* Mo2NiGa in F-43m, in the unit cell of Fe2NiGa: HSEsol (remark: without LO-TO splitting) top optical phonon 325 cm-1